First-principles data

OFR2 run on AgCu8 (space group No. 148) (remark: doubtful: it includes the strain energy of another functional's geometry) finished: E − E(P-31m) = 1.82 meV per atom